{"formula": "MgZrRu4", "sg": "F-43m, #216", "case": "under biaxial strain of +3% in the (001) plane", "xc": "HSE06", "lowest optical-branch frequency at the BZ center (negative for an imaginary mode) [cm^-1]": -58.12}
{"formula": "ClF (chlorine monofluoride)", "sg": "P2_1/c, #14", "case": "at 4.5 GPa", "xc": "rVV10", "lowest optical-branch frequency at the BZ center (negative for an imaginary mode) [cm^-1]": 81.20}
{"formula": "Sc2Cu2GeSn", "sg": "P3m1, #156", "xc": "rMS-RPBEl", "formation energy per atom [eV atom⁻¹]": -0.6}
{"formula": "HIrSSe", "sg": "R3m, #160", "xc": "PBE0", "computed Eg [eV]": 3.3}
{"formula": "HgIn2SeTe3", "sg": "P1, #1", "xc": "PET-OMat-S (machine-learned potential)", "average volume per atom [Å³ per atom]": 36}
{"formula": "LiIn2AsS2", "sg": "I-4m2, #119", "xc": "PET-OMat-S (machine-learned potential)", "incompressibility [GPa]": 39}
{"formula": "Mg10GdY", "sg": "C2/m, #12", "xc": "MACE-MPA-0 (machine-learned potential)", "Voigt–Reuss–Hill shear modulus [GPa]": 19.14, "VRH Young's modulus [GPa]": 49.39, "maximum zone-centre vibrational frequency of the computational cell [cm^-1]": 218.0, "energy relative to the composition-weighted average of Mg5Y and Mg5Gd in their Cmmm forms [meV atom⁻¹]": -0.290, "ν_VRH": 0.290, "polycrystalline longitudinal sound velocity [km s⁻¹]": 4.869}
{"formula": "Bi2Si2O7", "sg": "C2/m", "case": "at 12 GPa", "xc": "r2SCAN+D3(BJ)-ATM", "remark": "without LO-TO splitting", "highest Γ-point phonon frequency [cm^-1]": 1013}
{"formula": "Sr4PtPd", "sg": "C2/m", "case": "on the lattice of Ba4PtPd", "xc": "HISS", "density of electronic states g(E) within roughly 0.2 eV on either side of the Fermi level [states/eV per atom]": 0.368}
{"formula": "Ti2Al3", "sg": "Fdd2, #43", "xc": "PBEsol", "average volume per atom [Å³ per atom]": 16}
{"formula": "In3GaAs3Sb", "sg": "R3m", "xc": "PET-OMat-S (machine-learned potential)", "Voigt–Reuss–Hill shear modulus [GPa]": 25.92, "VRH Young's modulus [GPa]": 65.74, "elastic modulus C11 [GPa]": 87.57, "elastic modulus C12 [GPa]": 30.65, "elastic modulus C13 [GPa]": 24.01, "elastic modulus C33 [GPa]": 93.22}
{"formula": "CaMgTe2", "sg": "P4/mmm, #123", "xc": "PBEsol", "incompressibility [GPa]": 44}